Calculated properties

An In atom (with a share of the trapped electrons; neighbours O at 2.16, 2.18, 2.18, 2.27 and 2.30 Å; nearest metal In at 3.08 Å; 2.84 Å from the defect) at interstitial H (charge -1; as a hydroxyl; nearest metals In at 2.7 Å, In at 2.8 Å, In at 2.8 Å, In at 2.8 Å and In at 2.9 Å) in amorphous In-Zn oxide (In:Zn = 5:1) was studied in r²SCAN (remark: a learned potential made the glass; metals trap two of the electrons, and in HSE06 such forms are almost never as stable as charge +1; includes a lasting rearrangement of the glass), where its increase in s-electron count within the atomic sphere relative to the same atom without the defect equals 0.05. Within optB88-vdW//rev-vdW-DF2, adsorbed CCCC(CF)O on Al-terminated θ-CuAl2(001) (remark: the same calculation in rev-vdW-DF2 missed its lab check; the surface itself rearranges) is found to have a formation energy with CH4(g), H2O(g), HF(g) and H2(g) as reference species of 7.92 eV. Within rev-vdW-DF2//r²SCAN+rVV10, the reaction HF(g) → F(surface) + 1/2 H2(g) on F adsorbed on clean Al(111), coverage 21.8 nm⁻² (0.83 nm² supercell) (remark: r2SCAN+rVV10 missed its lab check; a rebuilt layer, which a real surface needn't reach) is found to have a mean ΔE_rxn from zero up to this coverage of -1.86 eV. An O atom (bonded to 1 In and 3 Ga; 3.48 Å from the defect) at interstitial H (charge -1; as a hydroxyl; nearest metals Ga at 2.5 Å, In at 2.6 Å, Ga at 2.7 Å, Ga at 3.0 Å and Ga at 3.1 Å) in amorphous oxide of In and Ga in the atomic ratio 1:5 was studied in r²SCAN (remark: such values missed their lab check; a learned potential made the glass; metals trap two of the electrons, and in HSE06 such forms are almost never as stable as charge +1), where its nuclear quadrupole coupling constant C_Q of ¹⁷O equals -2.72 MHz and its asymmetry parameter η of the electric field gradient tensor equals 0.69.